Simulation summary

r²SCAN+SOC gives ZrNb3C3 (R3m) a ΔEf of -0.68 eV atom⁻¹.

hybrid DFT (HSE06) predicts that K2PdS2 (Immm) has a calculated direct band gap of 2.834 eV.

HSE12 predicts that NiAu2Sn2 (P-6m2) (remark: without LO-TO splitting) has an ω_max(Γ) of 188 cm⁻¹.

PET-OMat-S (machine-learned potential) gives MgLaAu2Zn2 (P-3m1) (remark: without LO-TO splitting) an ω_max(Γ) of 201 cm⁻¹.

DFT-PBEsol gives BaCuSi (P63/mmc) a ΔEf of -0.28 eV atom⁻¹.

DFT (r2SCAN) gives Ti2AuAg3 (P4mm) (cell parameters taken from Sc2AuAg3) a mean distance to the closest neighbouring atom of 2.876 Å and an avg. NN distance at the Ti site (10 neighbors) of 2.914 Å.

DFT-PBEsol predicts that Cd2Hg2SeS2Te (Pm) (+1% uniaxial deformation along [010]) has a lowest q = 0 optical phonon frequency ν_opt (minus sign if imaginary) of 16.43 cm⁻¹.

PET-OMAD-S (machine-learned potential) predicts that GaAl3SbAs3 (R3m) has a cell volume per atom of 24.2 Å^3/atom.

PET-OMat-S (machine-learned potential) predicts that Sr3FeCu2O6 (C2/m) has a polycrystalline shear modulus in the Voigt-Reuss-Hill approximation of 61.76 GPa, a Hill Young's modulus EH of 153.9 GPa, a Hill-averaged Poisson ratio of 0.246, a polycrystalline longitudinal sound velocity of 5.792 km s⁻¹, a polycrystalline transverse sound velocity of 3.360 km s⁻¹ and a Debye characteristic temperature from elastic data of 463.9 K.

HISS gives Pb2SnSTe2 (P3m1) (1.5 GPa) a calculated band-gap energy of 0.67 eV.

DFT-PBEsol gives ordered Sr0.5Ca0.5O2 (C2) an incompressibility of 86 GPa.

evGW@r²SCAN gives Ba2SrCdS4 (P2/m) a calculated band-gap energy of 3.45 eV.

PET-MAD-S 1.6+D3(BJ) (machine-learned potential) predicts that InSe (C2/m) (ε_biax = +1.5% in the (100) plane) (remark: doubtful: it relaxed to a cell whose proportions differ from the given one's by over 8%; without LO-TO splitting) has an ω_max(Γ) of 227 cm⁻¹. Experiment gives unstrained InSe (γ (3R), R3m) a highest zone-centre phonon of 225 cm⁻¹ (single crystal, A1 nonpolar mode, Raman scattering).

DFT-PBEsol predicts that Ca6Se3TeS2 (C2/m) has a polycrystalline longitudinal sound velocity of 5.169 km s⁻¹, a polycrystalline transverse sound velocity of 3.068 km s⁻¹ and a Debye characteristic temperature from elastic data of 344.8 K.

MACE-MPA-0 (machine-learned potential) gives LaAlOTe2 (Pca21) a Debye characteristic temperature from elastic data of 203.0 K.

hybrid DFT (HSE06) gives RuPt3 (Pm-3m) a lowest q = 0 optical phonon frequency ν_opt (minus sign if imaginary) of 128.4 cm⁻¹.